Simulation summary

Crystal  Space group  Theory  Remark  m<sub>e</sub>* [mₑ]
monoclinic Sr<sub>2</sub>YLuAg<sub>2</sub>Se<sub>6</sub>  Cm  r²SCAN  -  0.41
trigonal CsKRb<sub>2</sub>Te<sub>2</sub>  P-3m1  GGA-PBEsol  -  0.23
trigonal Mg<sub>2</sub>CdZn<sub>3</sub>Se<sub>6</sub>  P3m1  GGA-PBEsol  -  0.11
Cs2Li2SnO4  C2/m  r²SCAN  -  0.46
rhombohedral TlSbF<sub>6</sub>  R-3  r²SCAN  -  0.96
trigonal Zn<sub>2</sub>Al<sub>2</sub>Se<sub>5</sub>  P-3m1  r2SCAN+D3(BJ)  -  0.30
trigonal ZnTiTeO<sub>6</sub>  P312  DFT-LDA  -  0.45
cubic KCaIrH<sub>6</sub>  F-43m  N12  -  0.61
trigonal HgMg<sub>5</sub>S<sub>3</sub>Se<sub>3</sub>  P3m1  r²SCAN  -  0.25
Sc4La3BiO12  P1  GGA-PBEsol  -  0.86
monoclinic AuPS<sub>2</sub>  Pm  r2SCAN+D3(BJ)  -  0.35
orthorhombic Ga<sub>2</sub>AlSb<sub>2</sub>As  Imm2  LMBJ  doubtful  0.24
trigonal InAl<sub>3</sub>P<sub>3</sub>Sb  P3m1  GGA-PBEsol  doubtful  0.20
monoclinic PbCd<sub>5</sub>Se<sub>6</sub>  C2/m  r2SCAN+rVV10  doubtful: the gap is so narrow that the bands may be inverted  0.22
tetragonal CdCN<sub>2</sub>  I-42d  HSE  -  0.79
tetragonal BaPbMo<sub>2</sub>O<sub>8</sub>  I-4  vdW-DF-C09  -  1.29